[r2SCAN meta-GGA] Y2Fe3Rh2B4 (space group Fmmm): B quadrupolar coupling magnitude = 0.788 MHz, max. NQR freq. (B) = 0.411 MHz
[r2SCAN+rVV10 shifted to the HSE06 gap] PaRb₂Sb₂S₆ (space group No. 12): calculated absorption edge offset above E_g = 0.17 eV, absorption threshold for vertical transitions at α = 10 μm⁻¹ = 3.80 eV, direct absorption coefficient at 589 nm = 0.12 per μm, ideal PCE at 0.5 μm absorber thickness (direct transitions only) = 13.3 %
[r2SCAN meta-GGA] Ca2MgPd2Ga5 (space group P4/mbm): average partial charge on calcium by Bader partitioning = 1.35 e, average partial charge on magnesium by Bader partitioning = 1.50 e, average partial charge on palladium by Bader partitioning = -0.95 e, average partial charge on gallium by Bader partitioning = -0.46 e
[r2SCAN meta-GGA] Au₅GeBi (space group No. 123): imaginary part of the interband dielectric function at 3 eV = 13, imaginary part of the interband dielectric function at 5 eV = 6.0
[r2SCAN meta-GGA] V₃Ta₂Ge (space group No. 166): L* = 81, a* coordinate in CIELAB color space = -3, CIELAB b* = 5, chroma C* = 6
[r2SCAN meta-GGA] RuSi (ruthenium monosilicide) (space group No. 62): unscreened Drude plasma frequency ħω_p = 3.49 eV, minimum principal-axis bare plasma energy ħω_p,min = 3.40 eV, energy of the lowest plasmon mode = 23.71 eV, percentage of solar radiation absorbed by an opaque slab = 52 %, daylight transmittance of a 10 nm film = 27 %, energy width ΔE of the hyperbolic window = 0.00 eV
[r2SCAN+rVV10] U₂PaRb₃Te₆ (space group No. 12): formation enthalpy = -1.21 eV atom⁻¹
[r2SCAN meta-GGA] CdLaCsO₃ (space group No. 11): r2SCAN band gap without spin-orbit coupling = 2.65 eV
[HSE06 hybrid DFT] MnNa₂RbS₄ (space group No. 121): calculated VBM–CBM gap = 1.89 eV
[r2SCAN meta-GGA] Pt₄HfScGe₂ (space group No. 38): average volume per atom = 16.6 Å³ per atom
[r2SCAN meta-GGA] Mg2Ag5In5 (space group Pmmm): energy width ΔE of the hyperbolic window = 0.00 eV, average interband dielectric loss factor ε″ over the 800–2500 nm band = 49
[r2SCAN meta-GGA] YV4Fe8 (space group I4/mmm): number of electrons in occupied 4d states per Y atom = 2.4, Y 4d-band center vs. E_F (occupied states) = -2.34 eV, number of electrons in occupied 3d states per V atom = 3.9, V 3d-band center vs. E_F (occupied states) = -2.11 eV, number of electrons in occupied 3d states per Fe atom = 6.8, Fe 3d-band center vs. E_F (occupied states) = -2.63 eV
[r2SCAN+rVV10] UNa₂GeTe₄ (space group No. 10): mean atoms-in-molecules (AIM) basin volume for Na = 10.2 Å³, mean atoms-in-molecules (AIM) basin volume for U = 22.8 Å³, mean atoms-in-molecules (AIM) basin volume for Ge = 20.4 Å³, mean atoms-in-molecules (AIM) basin volume for Te = 45.4 Å³
[r2SCAN meta-GGA] CuAl2-type dimolybdenum boride: imaginary part of the interband dielectric function at 3 eV = 22, imaginary part of the interband dielectric function at 5 eV = 15
[r2SCAN+rVV10] Ga₃Cu₃Te₄Se₂ (space group No. 5): bulk elastic modulus = 62 GPa
[r2SCAN meta-GGA] InZn₂Ti₂ (space group No. 65): reflectance at a wavelength of 450 nm = 45 %, reflectance at a wavelength of 550 nm = 50 %, reflectance at a wavelength of 633 nm = 54 %, reflectance at a wavelength of 650 nm = 54 %
[r2SCAN+rVV10] RbH2SI (space group Pmma): CBM effective mass = 0.45 m_e
[r2SCAN meta-GGA] GaNi₆Ta (space group No. 187): Ga quadrupolar coupling magnitude = 3.54 MHz, max. NQR freq. (Ga) = 1.77 MHz
[r2SCAN meta-GGA] Ga₄PtNiSc₂ (space group No. 38): imaginary part of the interband dielectric function at 0.5 eV = 42, imaginary part of the interband dielectric function at 0.75 eV = 25, imaginary part of the interband dielectric function at 1 eV = 23, imaginary part of the interband dielectric function at 1.25 eV = 25, imaginary part of the interband dielectric function at 1.5 eV = 26, imaginary part of the interband dielectric function at 2 eV = 20
[r2SCAN+rVV10] C₃H₁₀Br₃NSn (space group No. 4): shear modulus = 5.2 GPa, tensile modulus = 13.5 GPa, Poisson coefficient = 0.29, density ρ = 2.87 g cm⁻³, incompressibility K = 10.9 GPa, Ranganathan–Ostoja-Starzewski anisotropy index = 0.80
[r2SCAN meta-GGA] CaSbS₃ (space group No. 62), Sb-121 Mossbauer data: Sb isomer shift δ (vs. InSb) = -4.03 mm/s, e²qQ for Sb = 2.60 mm/s, principal EFG component V_zz at the Sb site = -5.94 ×10²¹ V/m², (V_xx − V_yy)/V_zz at the Sb site = 0.03
[r2SCAN meta-GGA] Fe3Pt7 (space group C2/m): logarithmic volume derivative of the magnetic moment = 0.36, incompressibility K = 233 GPa
[r2SCAN meta-GGA] VInCu₂Se₄ (space group No. 40): principal EFG component V_zz at the In site = -4.16 ×10²¹ V/m², (V_xx − V_yy)/V_zz at the In site = 0.13, In quadrupolar coupling magnitude = 77.6 MHz, max. NQR freq. (In) = 12.9 MHz, principal EFG component V_zz at the V site = -1.15 ×10²¹ V/m², (V_xx − V_yy)/V_zz at the V site = 0.88
[r2SCAN meta-GGA] Y3IrAg2 (space group Cmmm): number of electrons in occupied 4d states per Y atom = 2.1, Y 4d-band center vs. E_F (occupied states) = -2.27 eV, number of electrons in occupied 5d states per Ir atom = 8.1, Ir 5d-band center vs. E_F (occupied states) = -2.59 eV, number of electrons in occupied 4d states per Ag atom = 9.7, Ag 4d-band center vs. E_F (occupied states) = -5.30 eV
[r2SCAN meta-GGA] Pd₅Ti₃ (space group No. 72): nearest-neighbour Ti–Pd distance = 2.61 Å
[r2SCAN meta-GGA] RbSbAs₂O₈ (space group No. 148): calculated VBM–CBM gap = 3.29 eV
[r2SCAN meta-GGA] In₃MnTi₄ (space group No. 123): nearest-neighbour Ti–Mn distance = 2.55 Å, nearest-neighbour Ti–In distance = 2.97 Å
[r2SCAN meta-GGA] Pd3CuAl4 (space group P4/mmm): C_abs/V of a small sphere in water (400–700 nm) = 24 μm²/μm³, C_abs/V of a small sphere in water (700–1350 nm) = 3.9 μm²/μm³
[r2SCAN+U] PuInSrCl₆ (space group No. 163): energy above hull (E_hull) = 53 meV per atom, density ρ = 3.53 g cm⁻³
[r2SCAN meta-GGA] Rb2Pt(CN)4 (space group Imma): CBM effective mass = 0.71 m_e
[r2SCAN+rVV10] BiLa₄Te₃ (space group No. 65): ω_p = 3.97 eV, root mean square (RMS) electron velocity on the Fermi surface = 6.03 ×10⁵ m/s, product of resistivity and mean free path = 19.6 ×10⁻¹⁶ Ω m², minimum unscreened plasma frequency = 3.96 eV, ħω_p (max) = 3.99 eV, product of bulk resistivity and mean free path (ρ_0λ) along the optimal axis = 19.4 ×10⁻¹⁶ Ω m²
[r2SCAN meta-GGA] In₈PdSr₂ (space group No. 123): Sr-4d N(E_F) per eV per Sr atom = 0.43, Pd-4d N(E_F) per eV per Pd atom = 0.16, In-5s N(E_F) per eV per In atom = 0.078, In-5p N(E_F) per eV per In atom = 0.32